{"formula": "Ba2 F1 H1 I2", "sg": "P-4m2, no. 115", "case": "-0.8% uniaxial deformation along [110]", "xc": "r2SCAN", "total (electronic + ionic) dielectric constant": 9.2}
{"formula": "Ga5P4Sb", "sg": "Imm2", "xc": "PBEsol", "remark": "doubtful", "total (electronic + ionic) dielectric constant": 14.2}
{"formula": "Ag1 Bi1 Br6 Li2", "sg": "R3, no. 146", "case": "(0001) in-plane biaxial strain of +1%", "xc": "r2SCAN", "total (electronic + ionic) dielectric constant": 15.4}
{"formula": "B5P2AsBi2", "sg": "C2", "case": "at 20 GPa", "xc": "PBEsol", "total (electronic + ionic) dielectric constant": 13.1}
{"formula": "Pb1 S2 Sn4 Te4 Zn1", "sg": "Cm, no. 8", "xc": "PBEsol", "remark": "doubtful", "total (electronic + ionic) dielectric constant": 57.8}
{"formula": "Al2 Cu2 S1 Se1 Te2", "sg": "C2, no. 5", "case": "+3% axial strain along [010] at fixed cross-section", "xc": "r2SCAN", "remark": "doubtful", "total (electronic + ionic) dielectric constant": 9.9}
{"formula": "ordered Mg0.75Zn0.25S", "sg": "I-42m, no. 121", "case": "same cell size and shape as Mg3ZnSe4", "xc": "r2SCAN", "total (electronic + ionic) dielectric constant": 8.5}
{"formula": "Li1 S1 Sc1 Te1", "sg": "P3m1, no. 156", "xc": "PBEsol", "remark": "doubtful", "total (electronic + ionic) dielectric constant": 15.8}